An In atom (bonded to 5 O at 2.02 to 2.35 Å) in amorphous InGaZnO₄ (no defects, quench #2) was studied in r2SCAN with semicore states (remark: such values missed their lab check, which had only other elements; a learned potential made the glass; the sign means little, as η is near 1), where its quadrupole coupling C_Q of ¹¹⁵In equals -332 MHz.